{"compound": "In16SnSe8S15", "space_group": "Cm", "system": "(010)-oriented surface", "method": "r²SCAN", "remark": "perhaps lowered by a distortion", "surface energy σ [J m-2]": 0.3}
{"compound": "Ba2GaNbO6", "space_group": "Fm-3m", "method": "evGW0", "calculated E_gap [eV]": 5.4}
{"compound": "Ac4O5Te", "space_group": "P-3m1", "method": "HSE", "calculated E_gap [eV]": 1.9}
{"compound": "Mg2Cr8Ir4Pd9Ag", "space_group": "P4/mmm", "system": "(001)-oriented surface", "method": "r²SCAN", "remark": "on the Mg2PdAg side of (001)", "r2SCAN E_act for surface dissociation of CO2 (gas-phase initial state) [eV]": 0.00}